crystal; space group; functional; result
Rb2SrCaAs2; P-4m2; r2SCAN+rVV10 shifted to the HSE06 gap; "calculated absorption edge offset above E_g 0.47 eV; direct optical absorption onset E_onset at 10 μm⁻¹ 2.63 eV; direct absorption coefficient at 589 nm 0.079 per μm; theoretical maximum power conversion efficiency of a 0.5 μm thick solar cell from direct absorption 13.5 %"
Cu5FeS4; Pm; r2SCAN; "Fe-site V_zz -3.28 ×10²¹ V/m²; iron electric field gradient (EFG) asymmetry parameter 0.15"
CeMn3Cr4O12; Im-3; r2SCAN+U; μ_0M 1.32 T
Ba2GeS5; Cm; r2SCAN+rVV10 shifted to the HSE06 gap; "refractive index for 589 nm light polarised at an angle of 26° to the a-axis 2.32; RI at 589 nm (along b) 2.39; refractive index at 589 nm at 11° to the c axis 2.39"